Calculated properties

When the neutral V_Ge defect (site 1 of 2) in LuGe2TaO8 [No. 82] (24-atom host supercell) is calculated with DFT-r2SCAN, the total magnetic moment per cell is 4 μB and the highest spin moment of any atom is 0.752 μB.
When the neutral Ta_Si defect (site 1 of 2) in ScSi2TaO8 [No. 82] (24-atom host supercell) is calculated with DFT-PBEsol, the total magnetic moment per cell is 1 μB and the highest spin moment of any atom is 0.231 μB.
We ran HSE06+D3(BJ) on the Ti_Nb defect (site 3 of 3) in niobium diselenide (NbSe2) [No. 187] (sublattice concentration 1/12) (remark: doubtful: the cells may be in different spin or electronic states, so their differences needn't come from the stated change) and found that its total magnetic moment per cell is 11 μB.
We ran r2SCAN+rVV10 on Ga substituting for Ni in Rb2CaNiF6 [Fm-3m] (1 in 4) and found that its total magnetic moment per cell is 5 μB and its highest spin moment of any atom is 1.515 μB.
We ran DFT-PBEsol on the neutral V_P defect in InGaAl2P4 [No. 82] (32-atom host supercell) (remark: doubtful) and found that its total magnetic moment per cell is 0.333 μB and its highest spin moment of any atom is 0.042 μB.
We ran r2SCAN+rVV10 on a neutral S vacancy in CoSO4 [Pnma] (48-atom cell) (remark: not the ground state) and found that its total magnetic moment per cell is 26 μB and its highest spin moment of any atom is 2.697 μB.
When the neutral V_S defect (next to 4 La) in LaHS2 [No. 11] (32-atom host supercell) is calculated with DFT-PBEsol (remark: doubtful: the moment doesn't fit the electron count, so bands are partly filled on this k-mesh), the total magnetic moment per cell is 0.928 μB and the highest spin moment of any atom is 0.065 μB.
When the Rh_Ag defect in chalcopyrite silver indium sulfide [No. 122] (25% Rh-doped) is calculated with SCAN+rVV10, the total magnetic moment per cell is 2.029 μB and the highest spin moment of any atom is 1.413 μB.
We ran DFT-r2SCAN on the Co_Pt defect in Cu3Au-type Pt3Sn (sublattice concentration 1/24) (remark: doubtful) and found that its total magnetic moment per cell is 2.279 μB.
When the Pb_In defect (next to 1 In and 3 S) in In3GaSeS3 [No. 6] (sublattice concentration 1/12) is calculated with DFT-r2SCAN, the total magnetic moment per cell is 1 μB and the highest spin moment of any atom is 0.175 μB.
When the neutral V_Cd defect (site 3 of 5) in Cd5Hg2S6Se [No. 44] (28-atom host supercell) is calculated with r2SCAN+D3(BJ)-ATM (remark: doubtful: the moment doesn't fit the electron count, so bands are partly filled on this k-mesh), the total magnetic moment per cell is 1.72 μB and the highest spin moment of any atom is 0.323 μB.
When the As_O defect (site 1 of 3) in brownmillerite dicalcium aluminate (10% As-doped) is calculated with DFT (LDA), the total magnetic moment per cell is 1 μB and the highest spin moment of any atom is 0.297 μB.
We ran DFT (LDA) on the Fe_Zn defect (site 2 of 4) in CdZn2O3 [No. 6] (sublattice concentration 1/8) (remark: doubtful: the moment doesn't fit the electron count, so bands are partly filled on this k-mesh) and found that its total magnetic moment per cell is 4.564 μB and its highest spin moment of any atom is 3.881 μB.
When the neutral As_i defect in Ga6NP2As3 [No. 5] (36-atom host supercell) is calculated with DFT-PBEsol (remark: doubtful), the total magnetic moment per cell is 0.280 μB and the highest spin moment of any atom is 0.072 μB.
When the Hg_Cd defect in Cd2MnSbO6 [No. 12] (sublattice concentration 1/8) is calculated with DFT-r2SCAN (remark: not the ground state), the total magnetic moment per cell is 16 μB and the highest spin moment of any atom is 3.463 μB.
When the neutral V_As defect (site 1 of 2) in K2As3 [No. 69] (30-atom host supercell) is calculated with vdW-DF-cx, the total magnetic moment per cell is 1 μB and the highest spin moment of any atom is 0.260 μB.